First-principles data

compound & system & method & remark & shortest bond length Hf-O [Å] & longest bond length Hf-O [Å] & bond length Hf-S (to the adsorbate) [Å] \\
\hline
monoclinic HfO$_{2}$($\bar{1}$11) hydroxylated to 2.3 bridged and 2.3 terminal OH groups/nm² & surface Hf atom (bonded to 6 O, and to S of the adsorbate; 2.0 Å below the adsorbate-free surface's top heavy atom; one of 2 alike) beside the adsorbed product of the step OH* + EtSH → SEt* + H2O, surface coverage 0.76 nm⁻² & r²SCAN+rVV10 & the product may have lower forms & 2.06 & 2.21 & 2.64 \\